Computed values

[DFT (PBEsol)] Co7P4 (P-6m2), neutral Co-on-P antisite (9-fold site), 33-atom cell: average outward relaxation of the first-neighbor shell around the defect = 0.050 angstrom, maximum atomic displacement in the host lattice = 0.168 angstrom